Computed values

amorphous CaMgSi2O6, reaction Ca-O + H2O → Ca-OH + H-O of one molecule with one Ca-O bond, at one 2.45 Å bond picked for a low transition state and for a low product, with the attacked Ca bonded to 5 O, and the leaving O to 1 Si, 1 Mg and 1 Ca at angles of 98° and 137° to the bond
functional: r2SCAN on r2SCAN+rVV10 geometries
remark: not checked against measurements; a learned potential made the glass; other bonds change too; the search is unsure in glasses with a metal
pre-reaction complex (PRC) formation energy from the free gas molecule and the empty glass host: -0.61 eV

densified amorphous SiO2, reaction Si-O + H2O → Si-OH + H-O of one molecule with one Si-O bond, at one 1.64 Å bond picked for a low product, with the attacked Si bonded to 4 O, and the leaving O to 2 Si at an angle of 123° to the bond
functional: rev-vdW-DF2 on r2SCAN+rVV10 geometries
remark: not checked against measurements; the glass is a bond-switching model
pre-reaction complex (PRC) formation energy from the free gas molecule and the empty glass host: 0.06 eV

organosilicate glass (SiCOH) with CH3/Si = 1 (Si22C22O33H66 model), reaction Si-CH3 + HF → Si-F + CH4 of one molecule with one Si-CH3 bond, for one representative 1.84 Å Si–C bond, attacked Si coordinated by 3 O and 1 C, leaving C by 3 H and 1 Si, at 110°, 111° and 112° to the breaking bond
functional: PBE0-D3(BJ) on r2SCAN+rVV10 geometries
remark: not checked against measurements; the glass is a bond-switching model
pre-reaction complex (PRC) formation energy from the free gas molecule and the empty glass host: -0.42 eV

amorphous Si46N32C26H28 (SiCN:H, [H] = 21 at.%), reaction Si-H + H2O → Si-OH + H2 of one molecule with one Si-H bond, Si–H 1.49 Å, one bond taken as typical, target Si bearing 1 H, 1 N and 2 C, outgoing H linked to 1 Si
functional: r2SCAN+rVV10
remark: not checked against measurements; the glass is a bond-switching model; other bonds change too; this glass's gap and easiest reactions may be those of defects
pre-reaction complex (PRC) formation energy from the free gas molecule and the empty glass host: -0.38 eV

organosilicate glass (SiCOH) with two methyl groups to three Si (modelled as Si27C18O45H54), reaction Si-CH3 + H2S → Si-SH + CH4 of one molecule with one Si-CH3 bond, at one 1.83 Å bond picked for a low transition state, with the attacked Si bonded to 3 O and 1 C, and the leaving C to 3 H and 1 Si at angles of 111°, 111° and 111° to the bond
functional: PBE0-D3(BJ) on r2SCAN+rVV10 geometries
remark: not checked against measurements; the glass is a bond-switching model
pre-reaction complex (PRC) formation energy from the free gas molecule and the empty glass host: -0.21 eV

P-doped amorphous SiO2 (PSG) with eight Si atoms for every P atom (simulation cell Si32P4O74), reaction Si-O + HBr → Si-Br + H-O of one molecule with one Si-O bond, for one 1.63 Å Si–O bond chosen for its low-energy transition state, attacked Si coordinated by 4 O, leaving O by 2 Si, Si–O–Si angle 127°
functional: r2SCAN+rVV10
remark: not checked against measurements; the glass is a bond-switching model
pre-reaction complex (PRC) formation energy from the free gas molecule and the empty glass host: -0.33 eV

amorphous hydrogenated silicon carbide (a-SiC:H) containing 42 at.% hydrogen (Si40C44H60 model), reaction Si-C + H2 → Si-H + H-C of one molecule with one Si-C bond, at one typical 1.89 Å bond of the attacked SiC4 unit, leaving-group C attached to 2 H and 2 Si, its other bonds at 105°, 107° and 115° to this one
functional: rev-vdW-DF2 on r2SCAN+rVV10 geometries
remark: not checked against measurements; the glass is a bond-switching model
pre-reaction complex (PRC) formation energy from the free gas molecule and the empty glass host: -0.03 eV

fluorosilicate glass (SiOF) with 7% F (modelled as Si36F8O68), reaction Si-O + HF → Si-F + H-O of one molecule with one Si-O bond, at one 1.62 Å bond picked as typical, with the attacked Si bonded to 4 O, and the leaving O to 2 Si at an angle of 142° to the bond
functional: r2SCAN+rVV10
remark: not checked against measurements; the glass is a bond-switching model
pre-reaction complex (PRC) formation energy from the free gas molecule and the empty glass host: -0.50 eV

Si28B6P4O75 glass (a borophosphosilicate with Si, B and P in the atomic proportions 14:3:2), reaction P-O + NH3 → P-NH2 + H-O of one molecule with one P-O bond, at one 1.58 Å bond picked for a low transition state and for a low product, with the attacked P bonded to 4 O, and the leaving O to 1 P and 1 Si at an angle of 122° to the bond
functional: r2SCAN+rVV10
remark: not checked against measurements; the glass is a bond-switching model; other bonds change too
pre-reaction complex (PRC) formation energy from the free gas molecule and the empty glass host: -0.98 eV

amorphous Si36N22C28H54 (SiCN:H, [H] = 39 at.%), reaction Si-N + HBr → Si-Br + H-N of one molecule with one Si-N bond, one representative bond, length 1.77 Å, reacting Si center with 1 N and 3 C neighbors, departing N with 3 Si at 113° and 119° relative to the bond
functional: r2SCAN on r2SCAN+rVV10 geometries
remark: not checked against measurements; the glass is a bond-switching model; the molecule is no longer intact at the start
pre-reaction complex (PRC) formation energy from the free gas molecule and the empty glass host: -0.20 eV

amorphous SiOₓ with x = 1.5 (modelled as Si44O66), reaction Si-O + HF → Si-F + H-O of one molecule with one Si-O bond, at one 1.63 Å bond picked as typical, with the attacked Si bonded to 3 O and 1 Si, and the leaving O to 2 Si at an angle of 146° to the bond
functional: rev-vdW-DF2 on r2SCAN+rVV10 geometries
remark: not checked against measurements; the glass is a bond-switching model
pre-reaction complex (PRC) formation energy from the free gas molecule and the empty glass host: -0.35 eV

organosilicate glass (SiCOH) with one methyl group to three Si (modelled as Si30C10O55H30), reaction Si-CH3 + HCl → Si-Cl + CH4 of one molecule with one Si-CH3 bond, at one 1.84 Å bond picked for a low transition state, with the attacked Si bonded to 3 O and 1 C, and the leaving C to 3 H and 1 Si at angles of 110°, 111° and 112° to the bond
functional: r2SCAN on r2SCAN+rVV10 geometries
remark: not checked against measurements; the glass is a bond-switching model
pre-reaction complex (PRC) formation energy from the free gas molecule and the empty glass host: -0.20 eV

Zn2SiO4 with an amorphous structure, reaction Si-O + H2O → Si-OH + H-O of one molecule with one Si-O bond, one site chosen for a low-lying TS, bond length 1.62 Å, attacked Si neighbors: 4 O, leaving O neighbors: 1 Si + 2 Zn, angles to the bond: 95°, 142°
functional: r2SCAN on r2SCAN+rVV10 geometries
remark: not checked against measurements; a learned potential made the glass; other bonds change too; the search is unsure in glasses with a metal; includes a lasting rearrangement of the glass
pre-reaction complex (PRC) formation energy from the free gas molecule and the empty glass host: -0.66 eV

amorphous SiBCN containing 8 atomic percent hydrogen (modeled as Si28B24N54C8H10), reaction B-C + NH3 → B-NH2 + H-C of one molecule with one B-C bond, local environment of one bond selected as typical: 1.55 Å long, 2 N and 1 C on the attacked B, 2 B and 2 Si on the outgoing C, whose other bonds lie at 99°, 111° and 118° to it
functional: PBE0-D3(BJ) on r2SCAN+rVV10 geometries
remark: not checked against measurements; the glass is a bond-switching model; other bonds change too; this glass's gap and easiest reactions may be those of defects
pre-reaction complex (PRC) formation energy from the free gas molecule and the empty glass host: -1.36 eV

a-SiOₓ (x = 1.75, Si40O70 model), reaction Si-O + H2O → Si-OH + H-O of one molecule with one Si-O bond, at one 1.64 Å bond picked for a low transition state and for a low product, with the attacked Si bonded to 3 O and 1 Si, and the leaving O to 2 Si at an angle of 139° to the bond
functional: r2SCAN on r2SCAN+rVV10 geometries
remark: not checked against measurements; the glass is a bond-switching model
pre-reaction complex (PRC) formation energy from the free gas molecule and the empty glass host: -0.25 eV

sp²-bonded amorphous BN, reaction B-N + HF → B-F + H-N of one molecule with one B-N bond, one representative bond, d(B–N) = 1.46 Å, forming ∠B–N–B = 121° and 129°, attacked B bound to 3 N, leaving N to 3 B
functional: rev-vdW-DF2 on r2SCAN+rVV10 geometries
remark: not checked against measurements; the glass is a bond-switching model
pre-reaction complex (PRC) formation energy from the free gas molecule and the empty glass host: -0.44 eV

Si4O5N2 with an amorphous structure, reaction Si-N + NH3 → Si-NH2 + H-N of one molecule with one Si-N bond, one representative bond, d(Si–N) = 1.71 Å, forming ∠Si–N–Si = 113° and 129°, attacked Si bound to 4 N, leaving N to 3 Si
functional: r2SCAN+rVV10
remark: not checked against measurements; a learned potential made the glass; other bonds change too
pre-reaction complex (PRC) formation energy from the free gas molecule and the empty glass host: 0.83 eV

a-SiOC (9 at.% C, H-free, Si42C10O64 supercell), reaction Si-C + NH3 → Si-NH2 + H-C of one molecule with one Si-C bond, for cleavage of one typical Si–C bond of length 1.97 Å, Si center bound to 3 O and 1 C, departing C bound to 4 Si, angles at C of 100°, 110° and 111° to the bond
functional: r2SCAN on r2SCAN+rVV10 geometries
remark: not checked against measurements; the glass is a bond-switching model; other bonds change too
pre-reaction complex (PRC) formation energy from the free gas molecule and the empty glass host: 1.67 eV

HfSiO4 with an amorphous structure, reaction Hf-O + H2O → Hf-OH + H-O of one molecule with one Hf-O bond, for a single site chosen for its low-energy transition state, bond length 2.01 Å, the Hf under attack bound to 6 O and the departing O to 1 Si and 1 Hf at 103° to that bond
functional: r2SCAN on r2SCAN+rVV10 geometries
remark: not checked against measurements; a learned potential made the glass; other bonds change too; the search is unsure in glasses with a metal
pre-reaction complex (PRC) formation energy from the free gas molecule and the empty glass host: -0.59 eV

amorphous SiOCN containing 11 atomic percent hydrogen (modeled as Si40O40N18C10H14), reaction Si-C + H2O → Si-OH + H-C of one molecule with one Si-C bond, at one 1.98 Å bond picked for a low transition state and for a low product, with the attacked Si bonded to 2 O, 1 N and 1 C, and the leaving C to 2 H and 2 Si at angles of 97°, 109° and 140° to the bond
functional: r2SCAN on r2SCAN+rVV10 geometries
remark: not checked against measurements; the glass is a bond-switching model
pre-reaction complex (PRC) formation energy from the free gas molecule and the empty glass host: -0.47 eV

SrTiO3 with an amorphous structure, reaction Ti-O + H2O → Ti-OH + H-O of one molecule with one Ti-O bond, one scissile bond (1.8 Å, chosen for a low TS), attacked Ti center bound to 5 O, leaving-group O to 1 Ti and 3 Sr at 100°, 100° and 106° to the scissile bond
functional: rev-vdW-DF2 on r2SCAN+rVV10 geometries
remark: not checked against measurements; a learned potential made the glass; other bonds change too; the search is unsure in glasses with a metal
pre-reaction complex (PRC) formation energy from the free gas molecule and the empty glass host: -0.70 eV

HfO2 with an amorphous structure, reaction Hf-O + H2O → Hf-OH + H-O of one molecule with one Hf-O bond, for a single typical 2.2 Å bond, target Hf 6-fold coordinated by O, leaving O 4-fold by Hf at 99°, 102° and 105° to the bond
functional: PBE0-D3(BJ) on r2SCAN+rVV10 geometries
remark: not checked against measurements; a learned potential made the glass; other bonds change too; the search is unsure in glasses with a metal
pre-reaction complex (PRC) formation energy from the free gas molecule and the empty glass host: -1.20 eV

hydrogenated amorphous silicon, with 10% H (modelled as H12Si108), reaction Si-H + H2 → Si-H + H2 of one molecule with one Si-H bond, at one 1.5 Å bond picked for a low transition state, with the attacked Si bonded to 1 H and 3 Si, and the leaving H to 1 Si
functional: PBE0-D3(BJ) on r2SCAN+rVV10 geometries
remark: not checked against measurements; a learned potential made the glass; some cells of the glass have a lower form
pre-reaction complex (PRC) formation energy from the free gas molecule and the empty glass host: 1.10 eV

amorphous SiO2 (OH/Si = 1/6, modeled as Si36O75H6), reaction Si-O + HCl → Si-Cl + H-O of one molecule with one Si-O bond, a single typical 1.64 Å bond between the attacked Si (bound to 4 O) and the leaving O (bound to 2 Si, bond angle 132°)
functional: r2SCAN on r2SCAN+rVV10 geometries
remark: not checked against measurements; the glass is a bond-switching model; includes a lasting rearrangement of the glass
pre-reaction complex (PRC) formation energy from the free gas molecule and the empty glass host: -0.02 eV

amorphous GeS2, reaction Ge-S + HF → Ge-F + H-S of one molecule with one Ge-S bond, at one 2.27 Å bond picked as typical, with the attacked Ge bonded to 4 S, and the leaving S to 2 Ge at an angle of 82° to the bond
functional: rev-vdW-DF2 on r2SCAN+rVV10 geometries
remark: not checked against measurements; a learned potential made the glass
pre-reaction complex (PRC) formation energy from the free gas molecule and the empty glass host: -0.22 eV

organosilicate glass (SiCOH) with 25% of its bridges as Si-CH2-Si (Si32C16O48H32 model), reaction Si-C + HCl → Si-Cl + H-C of one molecule with one Si-C bond, for one representative 1.84 Å Si–C bond, attacked Si coordinated by 3 O and 1 C, leaving C by 2 H and 2 Si, at 105°, 106° and 132° to the breaking bond
functional: PBE0-D3(BJ) on r2SCAN+rVV10 geometries
remark: not checked against measurements; the glass is a bond-switching model
pre-reaction complex (PRC) formation energy from the free gas molecule and the empty glass host: -0.39 eV

amorphous MgSiO3, reaction Si-O + HF → Si-F + H-O of one molecule with one Si-O bond, at one 1.59 Å bond picked for a low transition state, with the attacked Si bonded to 4 O, and the leaving O to 1 Si and 2 Mg at angles of 90° and 135° to the bond
functional: PBE0-D3(BJ) on r2SCAN+rVV10 geometries
remark: not checked against measurements; a learned potential made the glass; other bonds change too; the search is unsure in glasses with a metal; counted from a lower form of the glass
pre-reaction complex (PRC) formation energy from the free gas molecule and the empty glass host: -0.95 eV

amorphous ZrSiO4, reaction Zr-O + H2O → Zr-OH + H-O of one molecule with one Zr-O bond, at one 2.12 Å bond picked as typical, with the attacked Zr bonded to 7 O, and the leaving O to 3 Zr at angles of 109° and 132° to the bond
functional: r2SCAN+rVV10
remark: not checked against measurements; a learned potential made the glass; other bonds change too; the search is unsure in glasses with a metal; includes a lasting rearrangement of the glass
pre-reaction complex (PRC) formation energy from the free gas molecule and the empty glass host: -1.33 eV

Si44N62H26 model of a-SiN:H with 20% hydrogen content, reaction Si-N + NH3 → Si-NH2 + H-N of one molecule with one Si-N bond, one representative bond, d(Si–N) = 1.71 Å, forming ∠Si–N–Si = 111° and 131°, attacked Si bound to 4 N, leaving N to 3 Si
functional: r2SCAN on r2SCAN+rVV10 geometries
remark: not checked against measurements; the glass is a bond-switching model
pre-reaction complex (PRC) formation energy from the free gas molecule and the empty glass host: 1.29 eV

amorphous Al2O3, reaction Al-O + H2O → Al-OH + H-O of one molecule with one Al-O bond, at one 1.95 Å bond picked as typical, with the attacked Al bonded to 5 O, and the leaving O to 3 Al at angles of 98° and 121° to the bond
functional: PBE0-D3(BJ) on r2SCAN+rVV10 geometries
remark: not checked against measurements; a learned potential made the glass; other bonds change too; the search is unsure in glasses with a metal; includes a lasting rearrangement of the glass
pre-reaction complex (PRC) formation energy from the free gas molecule and the empty glass host: -0.18 eV

Hf2Si2O5N2 with an amorphous structure, reaction Hf-O + H2O → Hf-OH + H-O of one molecule with one Hf-O bond, single site chosen for a low-energy product: bond length 1.96 Å, Hf under attack with 6 O neighbors, departing O with 2 Hf neighbors and a bond angle of 147°
functional: rev-vdW-DF2 on r2SCAN+rVV10 geometries
remark: not checked against measurements; a learned potential made the glass; other bonds change too; the search is unsure in glasses with a metal
pre-reaction complex (PRC) formation energy from the free gas molecule and the empty glass host: -1.63 eV